We ran r²SCAN ΔSCF on r²SCAN+rVV10 geometries on a surface Hf atom (bonded to 6 O; 2.1 Å below the surface's top heavy atom; one of 3 alike) of hydroxyl-terminated monoclinic HfO2 (-111) (terminal OH: 2.3 nm⁻², bridging OH: 2.3 nm⁻², H2O: 2.3 nm⁻²) (remark: its lab check passed, but had no case like this; its calibration, in a metal, may not carry over; less sure for a transition metal in a compound) and found that its core-level Hf 4f7/2 binding energy (from the vacuum level, calibrated to one measured line) is 21.13 eV.
When a Hf atom (in C12H15HfS; bonded to 10 C and S, and to O of the surface) of the adsorbed product of the step O-Hf(MeCp)2(OMe)* + H2S → O-Hf(MeCp)2(SH)* + MeOH (earlier: Hf(MeCp)2Me(OMe) binds at O-H and loses Me as CH4) on α-cristobalite SiO2(101) surface with 4.9 single silanol groups per nm² (coverage 0.61 per nm²) is calculated with r²SCAN ΔSCF on r²SCAN+rVV10 geometries (remark: its lab check passed, but had no case like this; its calibration, in a metal, may not carry over; the product may have lower forms; less sure for a transition metal in a compound), the core-level Hf 4f7/2 binding energy (from the vacuum level of the adsorbate-free surface, calibrated to one measured line) is 21.71 eV.